First-principles data

Y<sub>2</sub>Sb (space group P4/nmm)
functional: rMS-RPBEl
volume: 28.6 Å³/atom

Sc<sub>4</sub>TiTe<sub>3</sub> (space group Pm-3m)
functional: MACE-MPA-0 (machine-learned potential)
volume: 24.9 Å³/atom

CoCuIn (space group I4mm), under 8 GPa
functional: hybrid DFT (HSE06)
volume: 13.2 Å³/atom

In<sub>3</sub>GaAl<sub>6</sub>As<sub>6</sub>Sb<sub>4</sub> (space group C2), uniaxially strained by +2% along [100]
functional: DFT (PBEsol)
volume: 27.1 Å³/atom